amorphous SiO2 with 4.1 OH per nm², reaction OH* + ethanedithiol → C2H5S2* + H2O (ethanedithiol = 1,2-ethanedithiol), 1.45 nm² cell, gas at 10 Pa by transition-state theory on r2SCAN+rVV10 (remark: not checked against measurements; one patch of a glass that a learned potential made; the slab has a lower form) -> E_a,des of the gaseous product at 250 °C (Arrhenius) 0.59 eV, log10 of the frequency factor for desorption of the gaseous product in s⁻¹ at 250 °C 16.1, log10[k_des(product) (s⁻¹)] at 250 °C 10.5
amorphous Si3N4 with 4.3 NH2 and 4.3 NH per nm², reaction N-H* + Ru(EtCp)2 → N-Ru(EtCp)* + EtCpH (Ru(EtCp)2 = bis(ethylcyclopentadienyl)ruthenium) at a full inhibitor layer of methanesulfonic acid (bound by MeSO3H + NH2* → CH3SO3* + NH3; 3.4 per nm²), less one molecule per cell,, 1.16 nm² cell, gas at 10 Pa by transition-state theory on optB88-vdW//r2SCAN+rVV10 (remark: not checked against measurements; its edge-sharing tetrahedra may be unusually reactive; one patch of a glass that a learned potential made; the separated products may be too high; the slab has a lower form; with estimated vibrations) -> E_a,des of the gaseous product at 250 °C (Arrhenius) 1.17 eV, log10[k_des(product) (s⁻¹)] at 250 °C 7.1
amorphous HfO2 with 6.7 F per nm², reaction F* + BuSH → SBu* + HF (BuSH = butanethiol), 1.19 nm² cell, gas at 10 Pa by transition-state theory on r2SCAN+rVV10 (remark: not checked against measurements; one patch of a glass that a learned potential made; other bonds change too; the slab has a lower form) -> E_a,des of the gaseous product at 250 °C (Arrhenius) 1.18 eV, log10 of the frequency factor for desorption of the gaseous product in s⁻¹ at 250 °C 16.2, log10[k_des(product) (s⁻¹)] at 250 °C 4.8